Calculations on heavily oxygen-doped GaSb (F-43m, 1.1×10²¹ dopant atoms/cm³ on 6.25% of the antimony sites) (periodic array of neutral dopants, at the undoped r2SCAN+rVV10 lattice, a competing form, site symmetry -43m) with r2SCAN meta-GGA (remark: not checked against measurements) yield an energy relative to the preferred configuration with 3m site symmetry of 0.11 eV, a mean bond distance between the oxygen atom and its first neighbours of 2.184 Å and an O displacement from the substitutional site of 0.00 Å.